Simulation summary

According to r2SCAN, Pd27 Te5 (110) (F-43m, #216) has a r2SCAN E_ads(CH4, molecular) of -0.16 eV.
According to r2SCAN, Ba2 Bi3 Mg2 (100) (C2/m, #12) has a r2SCAN E_ads(CH4, molecular) of -0.16 eV.
According to r2SCAN, the (10-11) surface of Pd3Se2 (R32) has a r2SCAN E_ads(CH4, molecular) of -0.10 eV.
According to r2SCAN, Ru1 Te1 Zr1 (110) (F-43m, #216) has a r2SCAN E_ads(CH4, molecular) of -0.25 eV.
At the r2SCAN level, Ac2 Ba1 O4 (130) (Cmcm, #63) shows a r2SCAN E_ads(CH4, molecular) of -0.14 eV.
According to r2SCAN, Cu1 Ru1 Y2 (110) (Fm-3m, #225) has a r2SCAN E_ads(CH4, molecular) of -0.15 eV.
At the r2SCAN level, the (0001) surface of TiNi6Pt4ZnAl8 (P-6m2) shows a r2SCAN E_ads(CH4, molecular) of -0.16 eV.
At the r2SCAN level, Nb1 O4 Rh1 (100) (I4_1md, #109) shows a r2SCAN E_ads(CH4, molecular) of -0.56 eV.
At the r2SCAN level, C4 Hf7 Mg1 N4 (01-12) (R3m, #160) shows a r2SCAN E_ads(CH4, molecular) of -0.15 eV.
According to r2SCAN, Ir3 S8 (10-11) (R-3, #148) has a r2SCAN E_ads(CH4, molecular) of -0.11 eV.
At the r2SCAN level, the (010) surface of La8Ni2RuCu (Pm) shows a r2SCAN E_ads(CH4, molecular) of -0.13 eV.
At the r2SCAN level, Ca6 O8 Sn1 (111) (Fm-3m, #225) shows a r2SCAN E_ads(CH4, molecular) of -0.32 eV.